First-principles data

compound  symmetry  system  theory  remark  ΔEf [eV/atom]
monoclinic Cu4PtNiLa2  Pm, no. 6  1 + 1 superlattice  HSE06  doubtful: it includes the strain energy of another functional's geometry  -0.38